[MACE-MPA-0 (machine-learned potential)] SnGe₄S₂Te₃ (space group Cm), neutral sulfur on the germanium site (SGe) (site 1 of 4), 30-atom supercell, referenced to the pure elements: defect formation energy = 0.93 eV
[PET-OMAD-S (machine-learned potential)] HfTi₅C₃ (space group C2/m), neutral hafnium-site vacancy (VHf), 36-atom supercell, referenced to the pure elements: defect formation energy = 4.71 eV
[DFT-PBEsol] PtCu₆Zn (space group P4/mmm), neutral platinum-site vacancy (VPt), 32-atom supercell, referenced to the pure elements: defect formation energy = 2.11 eV
[r2SCAN+rVV10] Mg5Ag5Zn2 (space group C2/m), neutral Ag vacancy (13-fold site), 36-atom cell, from the pure elements (remark: doubtful: it includes the strain energy of another functional's geometry): defect formation energy = 0.94 eV
[rVV10] CrGe₂F₆ (space group P1̄), neutral chromium-site vacancy (VCr), 36-atom supercell, referenced to the pure elements: defect formation energy = -0.84 eV
[r2SCAN+rVV10] TiCrIr₆ (space group P6̄m2), neutral chromium on the iridium site (CrIr) (site 2 of 2), 24-atom supercell, referenced to the pure elements (remark: doubtful: it includes the strain energy of another functional's geometry): defect formation energy = 0.26 eV
[DFT-r2SCAN] Mn₄Co₃ (space group R3̄), neutral manganese on the cobalt site (MnCo), supercell size: 28 atoms, chemical potential limit: Co-rich: defect formation energy = 1.20 eV
[DFT-r2SCAN] In₇P₂As₄Sb (space group P1), neutral arsenic on the phosphorus site (AsP) (site 2 of 2), 42-atom supercell, referenced to the pure elements: defect formation energy = -0.11 eV
[DFT-r2SCAN] Y₄AlCl₅ (space group P1̄), neutral aluminum self-interstitial (Alᵢ), 30-atom supercell, referenced to the pure elements: defect formation energy = 1.16 eV
[r2SCAN+SOC] Cd₅S₂Se₃ (space group I4̄m2), neutral cadmium self-interstitial (Cdᵢ), 30-atom supercell, referenced to the pure elements (remark: doubtful: it includes the strain energy of another functional's geometry): defect formation energy = 2.38 eV
[BEEF-vdW] Ba₈Rh₃Ag (space group R3̄m), neutral rhodium-site vacancy (VRh), 24-atom supercell, referenced to the pure elements (remark: doubtful: it includes the strain energy of another functional's geometry): defect formation energy = 0.51 eV
[DFT (LDA)] Ca₂RhPt₃ (space group R3̄m), neutral oxygen interstitial (Oᵢ), 24-atom supercell, referenced to the pure elements (remark: doubtful: it includes the strain energy of another functional's geometry): defect formation energy = -1.51 eV
[DFT-r2SCAN] Zr6AlTe2 (space group P31m), neutral Zr-on-Te antisite, 27-atom cell, from the pure elements: defect formation energy = 3.47 eV
[PBEsol+D3(BJ)] Zn3Se2Te (space group P3m1), neutral Se-on-Te antisite, 24-atom cell, from the pure elements (remark: doubtful: it includes the strain energy of another functional's geometry): defect formation energy = -0.67 eV
[DFT-PBEsol] Sr2TlInI6 (space group R3), neutral I interstitial, 30-atom cell, from the pure elements: defect formation energy = -0.13 eV
[r2SCAN+rVV10] In4NAs3 (space group P-4m2), neutral N interstitial, 32-atom cell, from the pure elements (remark: doubtful: it includes the strain energy of another functional's geometry): defect formation energy = 0.63 eV
[DFT-PBEsol] Zn₄S₃Te (space group P4̄m2), neutral tellurium-site vacancy (VTe), 32-atom supercell, referenced to the pure elements: defect formation energy = 2.71 eV
[DFT-HSE06] BaZn₂GeSi (space group I4mm), neutral silicon on the zinc site (SiZn), 25-atom supercell, referenced to the pure elements (remark: doubtful: it includes the strain energy of another functional's geometry): defect formation energy = 1.21 eV
[DFT (LDA)] Ga₆Al₂N₃As₅ (space group P1), neutral nitrogen-site vacancy (VN) (site 1 of 3), 32-atom supercell, referenced to the pure elements (remark: doubtful: it includes the strain energy of another functional's geometry): defect formation energy = 1.87 eV
[DFT-HSE06] Zr₄NbC₅ (space group R3̄m), neutral zirconium-site vacancy (VZr) (site 1 of 2), 30-atom supercell, referenced to the pure elements (remark: doubtful: it includes the strain energy of another functional's geometry): defect formation energy = 9.10 eV
[DFT-r2SCAN] NaZnP (space group P6₃/mmc), neutral sodium-site vacancy (VNa), 24-atom supercell, referenced to the pure elements (remark: doubtful): defect formation energy = 2.09 eV
[MACE-MPA-0 (machine-learned potential)] GaAl₅P₃Sb₃ (space group Pmm2), neutral phosphorus on the aluminum site (PAl) (next to 4 P), 24-atom supercell, referenced to the pure elements: defect formation energy = 2.63 eV
[r2SCAN+SOC] La3YIn4 (space group P4/mmm), neutral Y vacancy, 32-atom cell, from the pure elements (remark: doubtful: it includes the strain energy of another functional's geometry): defect formation energy = 1.63 eV
[r2SCAN+rVV10] TiMoS₂Se₂ (space group Pm), neutral titanium on the molybdenum site (TiMo) (next to 5 S and 1 Se), 24-atom supercell, referenced to the pure elements: defect formation energy = -0.79 eV